r2SCAN+U run on VAlMgO4 (Imma) finished: energy above hull = 27 meV/atom, density = 3.98 g/cm³
r2SCAN+U run on Np3FeK2O12 (P-1) finished: other spins edge below the valence band top = 0.08 eV, other spins edge above the conduction band bottom = 0.03 eV